amorphous GeSe network, reaction Ge-Ge + CH3OH → Ge-OCH3 + H-Ge of one molecule with one Ge-Ge bond, at one 2.72 Å bond picked as typical, with the attacked Ge bonded to 2 Se and 1 Ge, and the leaving Ge to 2 Se and 2 Ge at angles of 114°, 115° and 127° to the bond, at the transition state by r²SCAN+rVV10 (remark: a learned potential made the glass) => Bader charge on the attacked Ge atom 0.90 e, net atomic charge of the leaving Ge from Bader analysis 0.54 e, q_Bader(O of the molecule) -1.15 e, QTAIM charge of the transferred H atom 0.17 e